Simulation summary

RPBE predicts that Zn diffusion along the coincidence interface of Cu(111) with Si-terminated 3C-SiC(111) (periodic interface cell with 13:9 surface cells, 13.9° between the lattices, SiC strain -1.4% × -1.4%) (remark: the same calculation in r2SCAN missed its lab check; an idealized interface) has an energy of the substitutional Zn above the most stable state of Zn there of 0.00 eV and an energy of the pair of substitutional Zn and a vacancy on Cu sites above the most stable state of Zn there of 0.81 eV. r²SCAN gives HfO₂:Ce (Pca2₁, Ce on 12.5% of cation sites) (Hf₂₈Ce₄O₆₄ SQS (one configuration), (111) film strained biaxially by -2%, collective polarization reversal, o-t-o path) (remark: not checked against measurements; the tetragonal structure is distorted) a switching barrier of 49.1 meV per formula unit, an energy of the reversed state relative to the start, with the dopants left in place of 11.5 meV per formula unit and a spontaneous polarization (half the charge switched along c) of 50.2 μC/cm². r²SCAN predicts that an O atom (bonded to 1 In, 2 Ga and 1 Zn; 3.32 Å from the defect) at an O vacancy (charge +2; the missing O was bonded to 2 In, 1 Ga and 1 Zn; nearest metals In at 2.5 Å, Zn at 2.5 Å, In at 2.6 Å, Ga at 3.1 Å and Ga at 3.1 Å) in amorphous In-Ga-Zn-O (In:Ga:Zn = 3:2:1) (remark: such values missed their lab check; a learned potential made the glass; the sign means little, as η is near 1) has a quadrupole coupling C_Q of ¹⁷O of -2.56 MHz and a field-gradient asymmetry η of 0.99. HSE06//r2SCAN+rVV10 predicts that the reaction HCl(g) → HCl(surface, split or whole) on slab of AlN(0001) passivated with NH₂ on ¾ of its uppermost Al atoms and NH₃ on the remaining ¼, at an added HCl coverage of 6.0 per nm² (surface unit cell of 1.00 nm²) (remark: not checked against measurements; the polar slab has an unscreened field) has a mean reaction energy (from zero up to this coverage) of -1.21 eV and a mean reaction energy (from 4.0 per nm² up to this coverage) of -1.31 eV.